DFT results

- PtAgO2 [P2/m]: MN12-SX calculated widest gap near the Fermi level 1.803 eV, calculated gap between filled and empty levels 1.803 eV
- stannite Cu2ZnGeSe4 [I-42m], Hf substituting for Cu, 1 in 8: DFT-HSE06 (remark: doubtful) calculated widest gap near the Fermi level 0.271 eV; vs observed: undoped Cu2ZnGeSe4 (phase not stated): band gap = 1.57 eV (300 K, direct, average or recommended value)
- lead borophosphate (PbBPO5) [P3121], neutral P self-interstitial (P_i), 24-atom cell: r2SCAN+rVV10 calculated widest gap near the Fermi level 1.431 eV, calculated gap between filled and empty levels 1.431 eV
- Sn3Si5 [Pm], Bi substituting for Sn (site 1 of 3), 1 in 12: DFT-HSE06 calculated widest gap near the Fermi level 0.516 eV, calculated gap between filled and empty levels 0.000 eV
- K4AuCuAs2 [C2/m], Sr atom occupying a K lattice site (Sr_K), 1 in 16: DFT-PBEsol calculated widest gap near the Fermi level 0.949 eV, calculated gap between filled and empty levels 0.000 eV
- In2Al2NP3 [Pmm2], neutral N-on-P antisite defect (N_P) (site 1 of 2), 32-atom cell: HSE03 calculated widest gap near the Fermi level 0.536 eV, calculated gap between filled and empty levels 0.536 eV
- AgCd2TlS4 [I-42m], O atom occupying a S lattice site (O_S), 1 in 16: DFT-HSE06 (remark: doubtful) calculated widest gap near the Fermi level 1.044 eV
- SrSnGeO5 [C2/c]: DFT-r2SCAN calculated widest gap near the Fermi level 3.277 eV, calculated gap between filled and empty levels 3.277 eV